Calculations on a vacancy of O next to a vacancy of O in HfO2 (space group Pca21) (in its lowest form at each charge) with HSE (remark: not checked against measurements) yield a P_min (q = -2, EF at VBM), lowest principal value of the elastic dipole tensor Pij (P > 0 for expansion) of -10.1 eV, a second-largest principal value of the elastic dipole tensor Pij at q = -2 with the Fermi level at the valence band edge (positive sign for expansion) of 3.7 eV and a maximum eigenvalue of the elastic dipole tensor Pij for q = -2 and EF = E_VBM (positive = expansive) of 5.7 eV.
With r²SCAN, we obtain for IrSiZr (space group Pnma, No. 62) (structure optimized with r2SCAN, axes chosen so that c > a > b) an areal ballistic conductance for transport normal to the (111) plane of 0.413 ×10¹⁵ S/m².
With rev-vdW-DF2, we obtain for cyclo[CH2CH2CH2CH2CHCH] adsorbed on Si-terminated Mo5Si3(110) (remark: this method missed its lab check on binding energies) a Gibbs free energy change on adsorption (harmonic) at 200 °C and 10 Pa of -0.07 eV, a Gibbs free energy change on adsorption (harmonic) at 300 °C and 10 Pa of 0.21 eV and a Gibbs free energy change on adsorption (harmonic) at 400 °C and 10 Pa of 0.48 eV.
With r²SCAN molecular dynamics, we obtain for the O recoil in MgO (space group Fm-3m, No. 225) (individual trajectory, 184-atom cell, T = 0 K, struck atom bound to 6 Mg atoms and given 74 eV of kinetic energy, directed about 3° from [211] and 33° from the direction of a bonding partner, Mg atom 1.8 Å forward along the recoil axis at a lateral offset of 1.1 Å) (remark: the pseudopotentials are a few % off in the closest collision) a PKA displacement at t = 28.02 fs of 4.30 Å, a PKA displacement at t = 41.25 fs of 4.97 Å, a PKA displacement at t = 63.28 fs of 5.54 Å, a PKA displacement at t = 94.7 fs of 5.31 Å, a PKA displacement at t = 140.41 fs of 5.28 Å and a PKA displacement at t = 208.88 fs of 4.78 Å.
Calculations on RhSi3Y2 (space group P6_3/mmc, No. 194) (relaxed using the r2SCAN functional) with HSE yield an areal ballistic conductance for transport normal to the (0001) plane of 0.279 ×10¹⁵ S/m², an areal ballistic conductance for transport normal to the (10-10) plane of 0.211 ×10¹⁵ S/m², an areal ballistic conductance for transport normal to the (11-20) plane of 0.210 ×10¹⁵ S/m² and an areal ballistic conductance for transport normal to the (10-11) plane of 0.254 ×10¹⁵ S/m².
With r²SCAN+rVV10, we obtain for benzotriazole adsorbed on diamond(100)-(2×1), with one H on each dimer atom (non-dissociative adsorption, θ = 0.99 nm⁻²) a surface deformation energy of 0.00 eV, a distortion energy of the adsorbate, E_dist,ads of 0.00 eV, an interaction energy between the distorted adsorbate and distorted surface of -0.56 eV and a dispersion component of the adsorption energy from the nonlocal correlation functional of -0.42 eV.
With RPBE//r²SCAN+rVV10, we obtain for the etch step (*Si)(*SiH)SiH2 + H(g) → (*Si)SiH3 + *SiH• (H• breaking the Si-Si chain bond; once the site has reacted with 1 H2) on (110) surface of silicon with every outermost atom terminated by a single hydrogen atom (in-plane cell area of 1.25 nm²) (remark: r2SCAN+rVV10 missed its lab check on barriers; no saddle was found; other bonds change too; semilocal DFT tends to lower or remove radicals' barriers) an activation energy Ea referenced to the path's starting point of 0.83 eV.
With RPBE on rescaled r²SCAN geometries, we obtain for a free-standing 0.8 nm diameter [0001] nanowire of Ru (space group P63/mmc) (16 atoms per repeat, 300 K, current along the wire) (remark: not checked against measurements) a ballistic Landauer conductance of 4.68 G₀, an area-normalized ballistic conductance of 0.699 ×10¹⁵ S/m², a specific ballistic conductance (G/A) divided by its bulk value of 0.424, an electrical conductivity normalized to the bulk value for the same constant relaxation time of 0.125 and a relative contribution of the higher-conductance spin channel to the ballistic conductance of 50 %.
Calculations on the reaction BF2I(g) + e⁻ → BF2(g) + I⁻(g) with r²SCAN-D4//ωB97X-D3(BJ) (remark: not checked against measurements) yield a 0 K thermochemical limit for the reaction of 0.43 eV.
With r²SCAN, we obtain for Ca-doped polar orthorhombic HfO2 (Pca2₁) with Ca on 3.12% of cation sites and charge-compensating vacancies on 1.56% of O sites ((111)-oriented film, ε = +2% (biaxial), one Hf31CaO63 special quasirandom structure, monodomain, x1 along the long cell axis, x3 along P referenced to fluorite) (remark: not checked against measurements) an e33 of -1.31 C m⁻², an e31 of -2.70 C m⁻², an e32 of -1.70 C m⁻², an e15 of -0.49 C m⁻² and an e24 of 0.53 C m⁻².
Calculations on B20 RhSn (relaxed using the r2SCAN functional) with GGA-PBEsol yield a ρλ at constant λ of 46.3 ×10⁻¹⁶ Ω m².
With PBEsol ΔSCF on r²SCAN geometries, we obtain for substitutional Mg in diamond-cubic Ge (at the measured lattice, charge -2, atom: Ge with 3 Ge at 2.42 to 2.43 Å and 1 Mg at 2.50 Å, 2.5 Å from the defect) (remark: such values missed their lab check; one k-point can split like atoms by about 0.3 eV) a change in germanium 2p binding energy from its perfect-crystal value of -1.04 eV.
With r²SCAN+rVV10, we obtain for monoclinic (P21/c) HfO2 with Ga on 18.8% of the cation sites and compensating vacancies on 4.69% of the O sites (stress-free, one quasi-random Hf26Ga6O61 cell) (remark: not checked against measurements) a bulk modulus (Voigt–Reuss–Hill average) of 190 GPa and a polycrystalline shear modulus in the Hill approximation of 85 GPa.
Calculations on a Ga DB (As_2O back-bonded) near Al2O3/In0.5Ga0.5As(001) with cation termination (0.5 Å into the In0.5Ga0.5As from interface 1, the upper cation-terminated (001) face of In0.5Ga0.5As against Al2O3, total charge +1, reaction: Ga-H + H in a bond of the channel → bare Ga + H2) with r²SCAN + transition-state theory with a kT/h prefactor (remark: one path at one site in one model; the bonds that change differ from those named; the products have a lower arrangement; not checked against measurements) yield a decadic logarithm of the ZPVE-corrected rate constant of the reverse reaction in s⁻¹ at 125 °C of -0.2 and a decadic logarithm of the ZPVE-corrected rate constant of the reverse reaction in s⁻¹ at 400 °C of 5.4.
With ωB97M-V//ωB97X-D3(BJ), we obtain for formation of the O⁺ fragment ion from gaseous NbO2F⁺ by neutral loss of NbOF (remark: not checked against measurements) an E_diss at 0 K of 9.72 eV.
Calculations on an O vacancy holding two H in amorphous In-Ga oxide (In:Ga = 1:2) (mean value over the sites) with HISS (remark: a learned potential made the glass; not checked against measurements; a larger cell would probably lower r2SCAN's barrier at some sites) yield a minimum single-hop activation energy for 2 M–H → H2 (q = 0) of 2.21 eV and a minimum elementary-step reaction barrier from two metal-coordinated H to one metal-coordinated H plus a hydroxyl (defect charge 0) of 1.55 eV.